First-principles data

SiHOCH<sub>3</sub>(a) → SiOCH<sub>3</sub>(a) + H(a) on the Si-terminated (10-12) face of TaSi<sub>2</sub>
functional: optB88-vdW//rev-vdW-DF2
remark: the same calculation in rev-vdW-DF2 missed its lab check; the surface itself rearranges
forward activation barrier from the adsorbed reactant: 0.21 eV

reaction Ni(Cp)* → Ni* + (Cp)* on Si-terminated NiSi2(111)
functional: r2SCAN+rVV10//rev-vdW-DF2
remark: the same calculation in rev-vdW-DF2 missed its lab check
forward activation barrier from the adsorbed reactant: 0.62 eV